DFT results

Q: What does RPBE on rescaled rev-vdW-DF2 geometries give for a substitutional Mn impurity at a lattice site 2.1 Å beneath the (0001) surface of Ru (remark: the same calculation in rev-vdW-DF2 missed its lab check on pure metals)?
A: The substitution energy relative to an isolated Mn atom and bulk Ru is -3.40 eV and the E_seg (vs. equivalent site 4.2 Å deep, negative when this site is preferred) is -0.21 eV.